{"formula": "monoclinic HfO2", "sg": "P21/c", "case": "Ba on Hf's site next to Ta on Hf's site, charge 0, spin 1/2, about C1 symmetry, nucleus: Ba with 8 O at 2.41 to 3.28 Å, part of the defect, 4.42 Å from the atom with the most spin", "xc": "hybrid DFT (HSE06)", "remark": "this charge is never the stable one; the isotropic part lacks core polarization", "principal ¹³⁷Ba hyperfine value (smallest in size) [MHz]": 57.8, "principal ¹³⁷Ba hyperfine value (middle in size) [MHz]": 58.3, "principal ¹³⁷Ba hyperfine value (largest in size) [MHz]": 141}